Computed values

With HSE06 on r2SCAN geometries, we obtain for α-Ga2O3 (R-3c) with Mo on 3.12% of the Ga sites (1.3×10²¹ cm⁻³) (periodic array of neutral dopants, at the undoped r2SCAN lattice, no spin-orbit coupling) (remark: not checked against measurements) a band center of the minority-spin Mo d impurity band in the conduction band relative to E_VBM of 6.93 eV, a lower edge of the minority-spin Mo d resonance in the conduction band relative to the valence band maximum of 6.75 eV, a maximum energy of the minority-spin Mo d level within the conduction band above the VBM of 7.19 eV, a minority-spin Mo d-level occupancy in the CB of 0.0 % and a Mo weight of the minority-spin Mo d level in the CB of 67 %.
Calculations on the reaction CO2* → CO* + O* on Al/Co-terminated CoAl(110) precovered with 6.6 CO per nm² (0.91 nm² cell) with r2SCAN+rVV10//rev-vdW-DF2 (remark: the same calculation in rev-vdW-DF2 missed its lab check on clean surfaces' barriers; the energy of spin polarization is rev-vdW-DF2's; the layer rearranges into a higher form than its reference, and a lower one may exist; the slab's lower magnetic state isn't used) yield an E_a of the reverse step, with the products adsorbed apart as the reference of 1.80 eV.
With r2SCAN+rVV10, we obtain for a free-standing (001) film of 6 cation layers cut from monoclinic (P21/c) ZrO2 (2×1 cell, bare, doped with 1 Ta for Zr and 1 N for O per 54 Å² cell, dopants in the outermost cation layer) (remark: not checked against measurements) a layer-resolved mean bond-vector change on doping, cation layer 1 from the dopant side of 0.09 Å, a layer-resolved mean bond-vector change on doping, cation layer 2 from the dopant side of 0.05 Å, a layer-resolved mean bond-vector change on doping, cation layer 3 from the dopant side of 0.02 Å, a layer-resolved mean bond-vector change on doping, cation layer 4 from the dopant side of 0.01 Å, a layer-resolved mean bond-vector change on doping, cation layer 5 from the dopant side of 0.00 Å and a layer-resolved mean bond-vector change on doping, cation layer 6 from the dopant side of 0.00 Å.
With rev-vdW-DF2, we obtain for cyclo[CH(CH3)CH2CH2CH2CH2] adsorbed on Si-terminated HfSi(210) (axes b < c < a) (remark: this method missed its lab check on binding energies) a harmonic Gibbs free energy of adsorption at 10 Pa and 200 °C of 0.57 eV, a harmonic Gibbs free energy of adsorption at 10 Pa and 300 °C of 0.83 eV and a harmonic Gibbs free energy of adsorption at 10 Pa and 400 °C of 1.08 eV.
With rev-vdW-DF2, we obtain for N2H4 on Mo(321) with 5.4 preadsorbed I atoms per nm² (1.11 nm² cell) (remark: this method missed its lab check on clean surfaces) an adsorption energy E_ads (negative = bound) of -1.28 eV and a ΔE_ads relative to the clean surface (positive = weaker adsorption) of 0.59 eV.
With rev-vdW-DF2, we obtain for an ordered monolayer of the amine C18H39N (R-NH2 → RNH2*, R = octadecyl) on bare rutile TiO2(110) (remark: not checked against measurements; sensitive to the slab's thickness; a small difference, which magnifies errors) an incremental reaction energy per added molecule (2.61 → 3.49 nm⁻², negative if exothermic) of -2.1 eV.
Calculations on one He atom in amorphous GeSe (at one cell's bottleneck, in a ring of 11 Ge and 5 Se atoms, centred 2.15 Å from the nearest atom of the undisturbed glass, closest contact He to Se 2.54 Å, at the transition state) with r2SCAN+rVV10 (remark: a learned potential made the glass) yield a QTAIM charge of He of -0.05 e, a largest single-atom displacement of the glass network of 0.53 Å and a distortion energy of the glass matrix of 0.20 eV.
With rev-vdW-DF2//r2SCAN+rVV10, we obtain for the reaction TiCl4 → TiCl3* + Cl* (dissociative adsorption) on Ir(111) surface, no adsorbates or surface termination groups (1.02 nm² cell) (remark: not checked against measurements) a binding energy before reaction (negative if bound) of -1.81 eV, a reaction energy relative to the separated reactants of -1.63 eV and an energy of the product at the best site found, relative to the separated reactants of -1.67 eV.
With r2SCAN, we obtain for an Al_Sc-Zr_Sc pair in cubic Sc2O3 (in its lowest form at each charge) (remark: its two charges lie on unlike sites or axes; not checked against measurements) an E(+1/0) - E_VBM of 4.25 eV, a dε(+1/0)/dP, referenced to the VBM of 9 meV/GPa and a d[E_C − ε(+1/0)]/dP of -1 meV/GPa.
With r2SCAN+rVV10, we obtain for a slab model of the tetragonal ZrO2 (101) surface (P42/nmc, free-standing, 5 cation layers) (indexed on a 3.6 × 3.6 × 5.2 Å cell, with 4 × (O replaced by NH) on each face per 45 Å² cell) (remark: not checked against measurements; sensitive to the arrangement of H) a mean bond length of oxygen with 4 cation neighbours on the face of lower vacuum level E_vac of 2.21 Å and an average QTAIM atomic charge of O coordinated to 4 cations at the surface with the lower vacuum level of -1.36 e.
Calculations on the point defect Re_Zn in ordered inverse spinel SnZn2O4 (P4_122, tetragonal) (on the 4a site with 6 O neighbours at a mean 2.13 Å) with HSE06 (remark: spin-orbit coupling matters here, and is left out; less sure for a partly filled d or f shell; the host's gap may be too narrow) yield an E(+4/+3) - E_VBM of 0.62 eV, an E_CBM - E(+4/+3) of 2.69 eV, an E(+3/+2) - E_VBM of 1.11 eV and an E_CBM - E(+3/+2) of 2.20 eV.
Calculations on the gas-phase reaction [Ba(OMe)2]2 → 2 Ba(OMe)2 with a collision-limit estimate on CCSD(T)//PBE0-D3(BJ) (remark: not checked against measurements) yield a maximum possible log10 k∞ at 200 °C, k∞ in s⁻¹ of -3.9, a maximum possible log10 k∞ at 300 °C, k∞ in s⁻¹ of 0.2 and a maximum possible log10 k∞ at 400 °C, k∞ in s⁻¹ of 3.0.